First-principles data

An In atom (neighbours O at 2.08, 2.08, 2.13, 2.19 and 2.23 Å; nearest metal Ga at 3.00 Å; 2.73 Å from the defect) at interstitial H (charge +1; as a hydroxyl; nearest metals Ga at 2.3 Å, Ga at 2.5 Å, In at 2.7 Å, In at 2.8 Å and Ga at 3.3 Å) in amorphous In-Ga oxide (In:Ga = 1:1) was studied in r2SCAN (remark: not checked against measurements; a learned potential made the glass; includes a lasting rearrangement of the glass; without the cell's charged background, about 0.2 eV higher per unit of positive charge; with the core hole its sign may differ), where its initial-state In 1s binding-energy shift (relative to its element's mean in the defect-free film) equals 0.50 eV and its initial-state In 1s binding-energy shift (relative to the same atom without the defect) equals 0.28 eV.
An In atom (bonded to 6 O; 3.08 Å from the defect) at interstitial H (charge -1; as H on metal; nearest metals In at 1.9 Å, In at 2.2 Å, In at 2.7 Å, In at 2.8 Å and Ga at 2.9 Å) in amorphous indium gallium zinc oxide with an atomic ratio of In:Ga:Zn = 3:2:1 was studied in r2SCAN (remark: not checked against measurements; a learned potential made the glass; usually not the lowest form at this charge; without the cell's charged background, about 0.2 eV higher per unit of positive charge; with the core hole its sign may differ), where its initial-state In 1s binding-energy shift (relative to its element's mean in the defect-free film) equals 0.10 eV and its initial-state In 1s binding-energy shift (relative to the same atom without the defect) equals 0.20 eV.
Within r2SCAN, an In atom (bonded to 6 O; 3.44 Å from the defect) at interstitial H (charge +1; as a hydroxyl; nearest metals Ga at 2.4 Å, Ga at 2.5 Å, Ga at 2.9 Å, Ga at 2.9 Å and In at 3.4 Å) in amorphous indium gallium zinc oxide with an atomic ratio of In:Ga:Zn = 2:3:1 (remark: not checked against measurements; a learned potential made the glass; without the cell's charged background, about 0.2 eV higher per unit of positive charge; with the core hole its sign may differ) is found to have an initial-state In 1s binding-energy shift (relative to its element's mean in the defect-free film) of -0.31 eV and an initial-state In 1s binding-energy shift (relative to the same atom without the defect) of -0.03 eV.
Within r2SCAN, an In atom (bonded to 6 O; 3.02 Å from the defect) at an O vacancy holding two H (charge +2; as one H on metal and a hydroxyl; the missing O was bonded to 3 In and 1 Ga; nearest metals Ga at 1.8 Å, In at 2.2 Å, In at 2.5 Å, In at 2.8 Å and In at 3.6 Å) in amorphous indium gallium zinc oxide with an atomic ratio of In:Ga:Zn = 10:1:1 (remark: not checked against measurements; a learned potential made the glass; includes a lasting rearrangement of the glass; without the cell's charged background, about 0.2 eV higher per unit of positive charge; with the core hole its sign may differ) is found to have an initial-state In 1s binding-energy shift (relative to its element's mean in the defect-free film) of -0.12 eV and an initial-state In 1s binding-energy shift (relative to the same atom without the defect) of 0.30 eV.
An In atom (bonded to 5 O; to 6 O without the defect; 2.48 Å from the defect) at an O vacancy (charge +2; the missing O was bonded to 3 In; nearest metals In at 2.4 Å, In at 2.5 Å, Zn at 2.8 Å, In at 3.2 Å and In at 3.4 Å) in indium zinc oxide (amorphous, 2 In per 1 Zn) was studied in r2SCAN (remark: not checked against measurements; a learned potential made the glass; without the cell's charged background, about 0.2 eV higher per unit of positive charge; with the core hole its sign may differ), where its initial-state In 1s binding-energy shift (relative to its element's mean in the defect-free film) equals 0.59 eV and its initial-state In 1s binding-energy shift (relative to the same atom without the defect) equals 0.25 eV.
Within r2SCAN, an In atom (bonded to 5 O; 2.86 Å from the defect) at an O vacancy holding two H (charge +2; as one H on metal and a hydroxyl; the missing O was bonded to 3 In; nearest metals In at 2.0 Å, In at 2.3 Å, In at 2.7 Å, Zn at 2.8 Å and In at 3.5 Å) in indium zinc oxide (amorphous, 5 In per 1 Zn) (remark: not checked against measurements; a learned potential made the glass; without the cell's charged background, about 0.2 eV higher per unit of positive charge; with the core hole its sign may differ) is found to have an initial-state In 1s binding-energy shift (relative to its element's mean in the defect-free film) of 0.24 eV and an initial-state In 1s binding-energy shift (relative to the same atom without the defect) of 0.54 eV.
An In atom (bonded to 5 O; 3.74 Å from the defect) at interstitial H (charge +1; as a hydroxyl; nearest metals In at 2.5 Å, Ga at 2.6 Å, Zn at 2.6 Å, In at 2.6 Å and In at 2.7 Å) in amorphous indium gallium zinc oxide with an atomic ratio of In:Ga:Zn = 3:1:1 was studied in r2SCAN (remark: not checked against measurements; a learned potential made the glass; without the cell's charged background, about 0.2 eV higher per unit of positive charge; with the core hole its sign may differ), where its initial-state In 1s binding-energy shift (relative to its element's mean in the defect-free film) equals 0.47 eV and its initial-state In 1s binding-energy shift (relative to the same atom without the defect) equals 0.01 eV.
An In atom (neighbours O at 2.08, 2.13, 2.15, 2.25, 2.25 and 2.35 Å; nearest metal Zn at 2.99 Å) in amorphous indium gallium zinc oxide with an atomic ratio of In:Ga:Zn = 5:1:6 (pristine structure from quench run 7) was studied in r2SCAN (remark: not checked against measurements; a learned potential made the glass), where its initial-state In 1s binding-energy shift (relative to its element's mean in the defect-free film) equals -0.05 eV.
Within r2SCAN, an In atom (with a share of the trapped electrons; neighbours O at 2.15, 2.20, 2.26, 2.37 and 2.51 Å; nearest metal Ga at 2.81 Å; 1.71 Å from the defect) at an O vacancy with one H 2.6 Å away (charge -1; as H on metal; the missing O was bonded to 3 In and 1 Zn; the metals nearest to the vacant site are Ga at 1.7 Å, In at 1.7 Å, In at 2.5 Å, In at 2.9 Å and Zn at 3.2 Å) in amorphous indium gallium zinc oxide with an atomic ratio of In:Ga:Zn = 4:1:1 (remark: not checked against measurements; a learned potential made the glass; metals trap two of the electrons, and in HSE06 such forms are almost never as stable as charge +1; without the cell's charged background, about 0.2 eV higher per unit of positive charge; with the core hole its sign may differ) is found to have an initial-state In 1s binding-energy shift (relative to its element's mean in the defect-free film) of 0.18 eV and an initial-state In 1s binding-energy shift (relative to the same atom without the defect) of 0.33 eV.
An In atom (bonded to 5 O; 3.53 Å from the defect) at an O vacancy holding two H (charge 0; as two H on metals; the missing O was bonded to 4 Zn; nearest metals Zn at 1.8 Å, Zn at 2.1 Å, Zn at 2.4 Å, Zn at 2.8 Å and Ga at 3.4 Å) in amorphous indium gallium zinc oxide with an atomic ratio of In:Ga:Zn = 1:3:6 was studied in r2SCAN (remark: not checked against measurements; a learned potential made the glass; with the core hole its sign may differ), where its initial-state In 1s binding-energy shift (relative to its element's mean in the defect-free film) equals -0.10 eV and its initial-state In 1s binding-energy shift (relative to the same atom without the defect) equals 0.13 eV.
Within r2SCAN, an In atom (bonded to 6 O; 3.12 Å from the defect) at an O vacancy (charge +2; the missing O was bonded to 3 In; nearest metals In at 2.2 Å, In at 2.3 Å, In at 2.4 Å, In at 3.1 Å and In at 3.2 Å) in In<sub>2</sub>O<sub>3</sub> with an amorphous structure (remark: not checked against measurements; a learned potential made the glass; without the cell's charged background, about 0.2 eV higher per unit of positive charge; with the core hole its sign may differ) is found to have an initial-state In 1s binding-energy shift (relative to its element's mean in the defect-free film) of 0.01 eV and an initial-state In 1s binding-energy shift (relative to the same atom without the defect) of -0.07 eV.
An In atom (bonded to 5 O and 1 H; to 6 O without the defect; 2.21 Å from the defect) at an O vacancy holding one H (charge +1; as H on metal; the missing O was bonded to 2 In and 2 Zn; nearest metals Zn at 1.9 Å, In at 2.2 Å, In at 2.4 Å, Zn at 2.7 Å and Zn at 3.6 Å) in amorphous In-Zn oxide (In:Zn = 1:5) was studied in r2SCAN (remark: not checked against measurements; a learned potential made the glass; without the cell's charged background, about 0.2 eV higher per unit of positive charge; with the core hole its sign may differ), where its initial-state In 1s binding-energy shift (relative to its element's mean in the defect-free film) equals 0.48 eV and its initial-state In 1s binding-energy shift (relative to the same atom without the defect) equals 0.26 eV.
Within r2SCAN, an In atom (bonded to 5 O and 1 H; to 6 O without the defect; 1.95 Å from the defect) at an O vacancy with one H 4.6 Å away (charge -1; as H on metal; the missing O was bonded to 3 In and 1 Zn; the metals nearest to the vacant site are In at 1.7 Å, In at 2.3 Å, In at 2.5 Å, In at 2.5 Å and Zn at 3.5 Å) in indium zinc oxide (amorphous, 1 In per 1 Zn) (remark: not checked against measurements; a learned potential made the glass; it may ionize in a larger cell; metals trap two of the electrons, and in HSE06 such forms are almost never as stable as charge +1; without the cell's charged background, about 0.2 eV higher per unit of positive charge; with the core hole its sign may differ) is found to have an initial-state In 1s binding-energy shift (relative to its element's mean in the defect-free film) of -0.19 eV and an initial-state In 1s binding-energy shift (relative to the same atom without the defect) of 0.25 eV.
An In atom (bonded to 6 O; to 5 O without the defect; 2.74 Å from the defect) at interstitial H (charge -1; as a hydroxyl; nearest metals Ga at 2.5 Å, Ga at 2.7 Å, In at 2.7 Å, In at 2.7 Å and Zn at 2.8 Å) in amorphous indium gallium zinc oxide with an atomic ratio of In:Ga:Zn = 1:4:1 was studied in r2SCAN (remark: not checked against measurements; a learned potential made the glass; metals trap two of the electrons, and in HSE06 such forms are almost never as stable as charge +1; includes a lasting rearrangement of the glass; without the cell's charged background, about 0.2 eV higher per unit of positive charge; with the core hole its sign may differ), where its initial-state In 1s binding-energy shift (relative to its element's mean in the defect-free film) equals 0.22 eV and its initial-state In 1s binding-energy shift (relative to the same atom without the defect) equals 0.01 eV.
An In atom (bonded to 5 O; 2.54 Å from the defect) at interstitial H (charge -1; as a hydroxyl; nearest metals Zn at 2.4 Å, In at 2.5 Å, Zn at 2.6 Å, Zn at 3.0 Å and In at 3.0 Å) in amorphous In-Ga-Zn oxide (In:Ga:Zn = 2:1:2) was studied in r2SCAN (remark: not checked against measurements; a learned potential made the glass; it may ionize in a larger cell; metals trap two of the electrons, and in HSE06 such forms are almost never as stable as charge +1; includes a lasting rearrangement of the glass; without the cell's charged background, about 0.2 eV higher per unit of positive charge; with the core hole its sign may differ), where its initial-state In 1s binding-energy shift (relative to its element's mean in the defect-free film) equals 0.15 eV and its initial-state In 1s binding-energy shift (relative to the same atom without the defect) equals 0.18 eV.
An In atom (bonded to 6 O; 2.78 Å from the defect) at interstitial H (charge +1; as a hydroxyl; nearest metals Ga at 2.4 Å, Ga at 2.6 Å, Ga at 2.7 Å, In at 2.8 Å and In at 2.9 Å) in indium gallium oxide (amorphous, 1 In per 5 Ga) was studied in r2SCAN (remark: not checked against measurements; a learned potential made the glass; without the cell's charged background, about 0.2 eV higher per unit of positive charge; with the core hole its sign may differ), where its initial-state In 1s binding-energy shift (relative to its element's mean in the defect-free film) equals -0.11 eV and its initial-state In 1s binding-energy shift (relative to the same atom without the defect) equals 0.18 eV.
Within r2SCAN, an In atom (bonded to 5 O; 2.84 Å from the defect) at interstitial H (charge +1; as a hydroxyl; nearest metals Ga at 2.5 Å, In at 2.7 Å, In at 2.8 Å, Ga at 3.1 Å and In at 3.1 Å) in amorphous In-Ga oxide (In:Ga = 2:1) (remark: not checked against measurements; a learned potential made the glass; includes a lasting rearrangement of the glass; without the cell's charged background, about 0.2 eV higher per unit of positive charge; with the core hole its sign may differ) is found to have an initial-state In 1s binding-energy shift (relative to its element's mean in the defect-free film) of -0.12 eV and an initial-state In 1s binding-energy shift (relative to the same atom without the defect) of -0.05 eV.
Within r2SCAN, an In atom (bonded to 5 O; to 6 O without the defect; 2.51 Å from the defect) at an O vacancy (charge +2; the missing O was bonded to 2 In and 1 Ga; nearest metals Ga at 2.0 Å, In at 2.5 Å, In at 3.0 Å, In at 3.2 Å and Ga at 3.4 Å) in indium gallium oxide (amorphous, 3 In per 1 Ga) (remark: not checked against measurements; a learned potential made the glass; includes a lasting rearrangement of the glass; without the cell's charged background, about 0.2 eV higher per unit of positive charge; with the core hole its sign may differ) is found to have an initial-state In 1s binding-energy shift (relative to its element's mean in the defect-free film) of -0.27 eV and an initial-state In 1s binding-energy shift (relative to the same atom without the defect) of -0.06 eV.
Within r2SCAN, an In atom (bonded to 6 O; 3.80 Å from the defect) at an O vacancy holding one H (charge +1; as H on metal; the missing O was bonded to 2 In and 2 Zn; nearest metals Zn at 1.9 Å, In at 2.1 Å, In at 2.2 Å, Zn at 2.7 Å and Zn at 3.4 Å) in indium zinc oxide (amorphous, 1 In per 2 Zn) (remark: not checked against measurements; a learned potential made the glass; includes a lasting rearrangement of the glass; without the cell's charged background, about 0.2 eV higher per unit of positive charge; with the core hole its sign may differ) is found to have an initial-state In 1s binding-energy shift (relative to its element's mean in the defect-free film) of -0.01 eV and an initial-state In 1s binding-energy shift (relative to the same atom without the defect) of 0.04 eV.
Within r2SCAN, an In atom (bonded to 5 O; 2.69 Å from the defect) at an O vacancy holding one H (charge -1; as H on metal; the missing O was bonded to 3 In and 1 Zn; nearest metals In at 1.6 Å, In at 2.0 Å, Zn at 2.1 Å, In at 2.7 Å and In at 3.4 Å) in amorphous indium gallium zinc oxide with an atomic ratio of In:Ga:Zn = 5:1:3 (remark: not checked against measurements; a learned potential made the glass; it may ionize in a larger cell; metals trap two of the electrons, and in HSE06 such forms are almost never as stable as charge +1; without the cell's charged background, about 0.2 eV higher per unit of positive charge; with the core hole its sign may differ) is found to have an initial-state In 1s binding-energy shift (relative to its element's mean in the defect-free film) of 0.21 eV and an initial-state In 1s binding-energy shift (relative to the same atom without the defect) of -0.02 eV.
Within r2SCAN, an In atom (bonded to 6 O; 3.23 Å from the defect) at an O vacancy with one H 2.1 Å away (charge -1; as H on metal; the missing O was bonded to 1 Ga and 3 Zn; the metals nearest to the vacant site are Ga at 1.5 Å, Zn at 1.7 Å, Zn at 1.8 Å, Zn at 2.0 Å and Zn at 3.3 Å) in amorphous indium gallium zinc oxide with an atomic ratio of In:Ga:Zn = 1:1:2 (remark: not checked against measurements; a learned potential made the glass; it may ionize in a larger cell; metals trap two of the electrons, and in HSE06 such forms are almost never as stable as charge +1; without the cell's charged background, about 0.2 eV higher per unit of positive charge; with the core hole its sign may differ) is found to have an initial-state In 1s binding-energy shift (relative to its element's mean in the defect-free film) of -0.08 eV and an initial-state In 1s binding-energy shift (relative to the same atom without the defect) of 0.05 eV.
An In atom (bonded to 4 O; to 5 O without the defect; 2.09 Å from the defect) at an O vacancy (charge +2; the missing O was bonded to 1 In, 1 Ga and 1 Zn; nearest metals In at 2.1 Å, Zn at 2.3 Å, Ga at 2.6 Å, Ga at 3.7 Å and Ga at 3.9 Å) in amorphous indium gallium zinc oxide with an atomic ratio of In:Ga:Zn = 1:2:1 was studied in r2SCAN (remark: not checked against measurements; a learned potential made the glass; without the cell's charged background, about 0.2 eV higher per unit of positive charge; with the core hole its sign may differ), where its initial-state In 1s binding-energy shift (relative to its element's mean in the defect-free film) equals 0.37 eV and its initial-state In 1s binding-energy shift (relative to the same atom without the defect) equals 0.28 eV.
Within r2SCAN, an In atom (bonded to 6 O; 3.85 Å from the defect) at an O vacancy holding one H (charge -1; as H on metal; the missing O was bonded to 1 In and 3 Zn; nearest metals Zn at 1.9 Å, Zn at 2.1 Å, Zn at 2.1 Å, In at 2.2 Å and Zn at 3.1 Å) in amorphous In-Zn oxide (In:Zn = 1:3) (remark: not checked against measurements; a learned potential made the glass; it may ionize in a larger cell; metals trap two of the electrons, and in HSE06 such forms are almost never as stable as charge +1; without the cell's charged background, about 0.2 eV higher per unit of positive charge; with the core hole its sign may differ) is found to have an initial-state In 1s binding-energy shift (relative to its element's mean in the defect-free film) of -0.27 eV and an initial-state In 1s binding-energy shift (relative to the same atom without the defect) of -0.09 eV.